Computed values

* vacant O site in amorphous In–Ga–Zn oxide (In:Ga:Zn = 2:1:2), 161-atom model no. 1: HSE06 (relaxed in HSE06) + transition-state theory with r2SCAN prefactors (remark: a learned potential made the glass; not checked against measurements; corrected for the glass's own relaxation) effective activation energy of defect diffusion, charge state +2, 100 to 400 °C 1.20 eV, Arrhenius pre-exponential of the diffusivity as log10(D_0 in cm²/s), q = +2, T = 100–400 °C -2.3
* amorphous InGaZnO4, O atom (bonded to 1 Ga and 2 Zn at 1.80 to 1.98 Å), defect-free, quenched sample 8: r2SCAN with semicore states (remark: such values missed their lab check; a learned potential made the glass) ¹⁷O QCC (C_Q) 4.55 MHz
* Al in place of one Ti atom 4.2 Å below the TiN(100) surface: rev-vdW-DF2 (remark: this method missed its lab check on pure metals) Al_Ti defect formation energy with chemical potentials from solid Al and solid Ti 1.64 eV
* OH- and NH-terminated β-Si3N4(0001) (6.0 OH/nm², 6.0 NH/nm²), reaction N-H* + Hf(OiPr)4 → N-Hf(OiPr)3* + iPrOH (Hf(OiPr)4 = tetraisopropoxohafnium), 1.50 nm² supercell, gas pressure 10 Pa: transition-state theory on optB88-vdW//r2SCAN+rVV10 (remark: r2SCAN+rVV10 missed its lab check on sticking probabilities; a lower path may exist; the slab has a lower form; with estimated vibrations) log10 of the site-normalised net rate (s⁻¹) at 150 °C, parallel reactions not considered -0.8, log10 of the site-normalised net rate (s⁻¹) at 250 °C, parallel reactions not considered 1.2, log10 of the site-normalised net rate (s⁻¹) at 350 °C, parallel reactions not considered 0.3, log10 of the site-normalised net rate (s⁻¹) at 450 °C, parallel reactions not considered -0.4